{"formula": "SnNI", "sg": "P4/nmm, No. 129", "case": "lattice fixed to that of CeNI", "xc": "rVV10", "mean NN distance [Å]": 2.685, "average nearest-neighbor distance at the 4-coordinate Sn site [Å]": 2.234}
{"formula": "TeS2", "sg": "C2", "case": "+4.5% shear strain between [001] and [010]", "xc": "HSE06+D3", "mean NN distance [Å]": 2.175, "smallest first-neighbour distance of tellurium [Å]": 2.417, "maximum distance from Te to its first-shell neighbors [Å]": 2.419}